DFT results

LAK ΔSCF on r2SCAN geometries predicts that an O atom (of a hydroxyl; neighbours Zn at 2.02 Å (which has 5 O), Zn at 2.14 Å (4 O), In at 2.40 Å (6 O); H at 0.989 Å; 0.99 Å from the defect) at interstitial H (charge -1; as a hydroxyl; nearest metals Zn at 2.4 Å, Zn at 2.4 Å, Zn at 2.5 Å, In at 2.7 Å and Ga at 2.8 Å) in non-crystalline InGaZnO4 (remark: a learned potential made the glass; metals trap two of the electrons, and in HSE06 such forms are almost never as stable as charge +1; includes a lasting rearrangement of the glass; without the cell's charged background, about 0.2 eV higher per unit of positive charge) has an O 1s XPS binding energy shift vs. the mean over O atoms in the defect-free film of 0.91 eV.